wurtzite ZnS (space group P63mc), -1.6% biaxial strain in the (0001) plane
functional: DFT-PBEsol
lattice parameter a: 3.723 Å
c: 6.274 Å
calculated density: 4.297 g/cm^3
mean nearest-neighbour distance: 2.301 Å
shortest S–neighbor distance in the first coordination shell: 2.301 Å
maximum first-shell S–neighbour separation r_max: 2.315 Å
lab value: unstrained ZnS (wurtzite 2H, P63mc): density 4.09 g/cm³ (X-ray density); unstrained ZnS (wurtzite, P63mc): a = 3.82, c = 6.238 Å

TaPI (space group P-6m2)
functional: r²SCAN+D3(BJ)
lattice parameter a: 3.636 Å
c: 24.31 Å
calculated density: 8.085 g/cm^3
mean nearest-neighbour distance: 2.621 Å

CaGa2 (space group Fd-3m)
functional: DFT-r2SCAN
lattice parameter a: 7.878 Å
calculated density: 4.877 g/cm^3
mean nearest-neighbour distance: 2.946 Å

Ni4GeSi (space group P-6m2)
functional: DFT-r2SCAN
lattice parameter a: 3.926 Å
c: 4.986 Å
calculated density: 8.371 g/cm^3
mean nearest-neighbour distance: 2.327 Å